Calculated properties

Al₂Mn(010) (Fddd) (7.9 Å film) was studied in GGA-PBEsol, where its magnetization M equals 0.64 μB per atom.

Within r²SCAN+rVV10, L21 SnRu₂Mn(110) (6.5 Å film) (remark: not the ground state) is found to have a magnetization M of 0.80 μB per atom.

Within HSE, Co₃Si(100) (I4/mmm) (3.5 Å film) is found to have a magnetization M of 1.25 μB per atom.

Within HISS, Cu₂Ag₂Co₃(100) (I4mm) (4.0 Å film) is found to have a magnetization M of 0.86 μB per atom.

Ir₃Mn(112̄0) (P6̄m2) (4.0 Å film) was studied in r²SCAN, where its magnetization M equals 0.48 μB per atom.

Within PBEsol+SOC, rocksalt chromium mononitride(001) (18.2 Å film) (remark: not the ground state) is found to have a magnetization M of 1.25 μB per atom.

Within GGA-PBEsol, Ni₃Pt₂Fe₃Mn₂(110) (P4mm) (5.5 Å film) (remark: not the ground state) is found to have a magnetization M of 1.93 μB per atom.

Within HSE, NiRu(112̄0) (P3m1) (3.9 Å film) is found to have a magnetization M of 1.00 μB per atom.

GdAgSi (P-62m) was studied in HSE, where its magnetization M equals 2.35 μB per atom.

Within r²SCAN, the (001) surface of Np2Se5 (P42/nmc) (10.3 Å film) (remark: doubtful: the k-mesh, or the interpolation on it, may be too coarse) is found to have a magnetization M of 0.98 μB per atom.

Mn2NiAl3 (P4/mmm) was studied in LDA, where its magnetization M equals 0.73 μB per atom.

MnFe2Co (P-6m2) was studied in GGA-PBEsol, where its magnetization M equals 0.34 μB per atom.

Ni₆RhW(100) (I4/mmm) (3.6 Å film) was studied in LDA, where its magnetization M equals 0.08 μB per atom.

Within GGA-PBEsol, Co3CuNi (Cm) is found to have a magnetization M of 1.10 μB per atom.

The (11-20) surface of Ir3RhCo4 (R3m) (6.6 Å film) was studied in LDA, where its magnetization M equals 0.88 μB per atom.

Within r²SCAN, the (100) surface plane of VO₂ (vanadium(IV) oxide) (I4/m) (15.0 Å film) is found to have a magnetization M of 0.33 μB per atom.